Compound & System & Method & Remark & Quadrupole coupling C_Q of ¹⁷O [MHz] & Field-gradient asymmetry η \\
\hline
non-crystalline In–Ga–Zn oxide with [In]:[Ga]:[Zn] = 5:1:3 & O atom (of a hydroxyl; neighbours In at 2.24 Å (which has 6 O), In at 2.31 Å (5 O), In at 2.33 Å (6 O); H at 0.982 Å; 0.98 Å from the defect) at interstitial H (charge -1; as a hydroxyl; nearest metals In at 2.4 Å, In at 2.6 Å, In at 2.6 Å, Ga at 2.7 Å and In at 3.0 Å) & r²SCAN & such values missed their lab check; a learned potential made the glass; the structure isn't a minimum in HSE06; it may ionize in a larger cell; metals trap two of the electrons, and in HSE06 such forms are almost never as stable as charge +1 & -4.98 & 0.40 \\